Calculated properties

Ti5FeIr6 (space group Immm) / DFT (r2SCAN) / principal EFG component V<sub>zz</sub> at the Fe site: 5.25 ×10²¹ V/m² / quadrupole asymmetry parameter for iron: 0.09
orthorhombic Li<sub>4</sub>N<sub>3</sub>V (space group Ibca, #73) / DFT (r2SCAN) / average Li Bader charge: 0.86 e / average V Bader charge: 1.92 e / average N Bader charge: -1.79 e
cubic Au<sub>6</sub>Ba<sub>12</sub>Sn (space group Im-3, #204) / DFT (r2SCAN) / incompressibility: 18 GPa
orthorhombic Cl<sub>7</sub>CsIn<sub>2</sub>Sn<sub>2</sub> (space group Imm2, #44) / hybrid DFT (HSE06) / calculated direct band gap: 2.24 eV / calculated band gap including spin-orbit coupling: 2.10 eV / calculated lowest direct energy gap with spin–orbit effects: 2.10 eV